Ti$_5$PdSb$_2$ (space group I4/mcm), (101) face, 11.5 Å film
functional: r2SCAN meta-GGA
density of states N(E) averaged over approximately E$_F$ ± 0.2 eV: 1.129 states/eV per atom

YbRu$_2$Si$_2$, (100)-cut slab, about 8 Å thick, with Fe for the outermost Ru
functional: r2SCAN meta-GGA
remark: doubtful
density of states N(E) averaged over approximately E$_F$ ± 0.2 eV: 0.412 states/eV per atom

CaRhSiN (space group P4/nmm)
functional: HSE06 hybrid DFT
density of states N(E) averaged over approximately E$_F$ ± 0.2 eV: 0.121 states/eV per atom

Sr2Pd, (001) film, about 10 Å thick, with Ca for the outermost Sr
functional: SOGGA
density of states N(E) averaged over approximately E$_F$ ± 0.2 eV: 0.666 states/eV per atom

FePt$_2$ (space group I4/mmm), (001) face, 11.3 Å film
functional: HSE06 hybrid DFT
density of states N(E) averaged over approximately E$_F$ ± 0.2 eV: 0.411 states/eV per atom
electron spin polarization in an energy window around E$_F$: -30.31 %
max. atomic spin moment m$_s$: 3.531 μ_B

Ca$_3$PdGa$_3$Ge$_2$ (space group P$\bar{6}$2m)
functional: r2SCAN+SOC
density of states N(E) averaged over approximately E$_F$ ± 0.2 eV: 0.303 states/eV per atom

Mg$_6$Pt$_5$Ag, (001)-cut slab, about 14 Å thick ({101} on the underlying tetragonal axes)
functional: DFT (PBEsol)
density of states N(E) averaged over approximately E$_F$ ± 0.2 eV: 0.287 states/eV per atom

Ca$_3$PdAl$_3$Ge$_2$ (space group P$\bar{6}$2m)
functional: TASK
remark: doubtful
density of states N(E) averaged over approximately E$_F$ ± 0.2 eV: 0.387 states/eV per atom

SrRhAuGa$_2$ (space group P4/nmm)
functional: rev-vdW-DF2
density of states N(E) averaged over approximately E$_F$ ± 0.2 eV: 0.434 states/eV per atom

TaPt2 (space group I4/mmm), (110) surface, 11.9 Å film
functional: HSE06 hybrid DFT
density of states N(E) averaged over approximately E$_F$ ± 0.2 eV: 0.371 states/eV per atom

AuZnGe (space group F$\bar{4}$3m), (110) face, 10.7 Å film
functional: DFT (PBEsol)
density of states N(E) averaged over approximately E$_F$ ± 0.2 eV: 0.275 states/eV per atom

WMoCrC$_3$ (space group P3m1), (11$\bar{2}$0) face, 5.7 Å film
functional: HSEsol
density of states N(E) averaged over approximately E$_F$ ± 0.2 eV: 0.380 states/eV per atom